Computed values

| Crystal | System | Functional | Result |
|---|---|---|---|
| gas-phase abstraction Ir(MeCp)(chd) + CH3 → Ir(cyclo[CH2CHCHCHCHCH])(MeCp) + CH4 | chd: 1,3-cyclohexadiene | ωB97X-D3(BJ) | q_Hirshfeld(Ir) in product 1 0.15 e; length of the newly formed C–H bond in the second product 1.10 angstrom; Mayer bond order (MBO) of the newly formed C–H bond in the second product 1.00; Hirshfeld atomic charge of C in the second reaction product -0.17 e |
| gas-phase abstraction Ir(MeCp)(chd) + NH2 → Ir(cyclo[C(CH2)CHCHCHCH])(chd) + NH3 | chd: 1,3-cyclohexadiene | ωB97X-D3(BJ) | q_Hirshfeld(Ir) in product 1 0.16 e; length of the newly formed N–H bond in the second product 1.01 angstrom; Mayer bond order (MBO) of the newly formed N–H bond in the second product 1.00; Hirshfeld atomic charge of N in the second reaction product -0.33 e |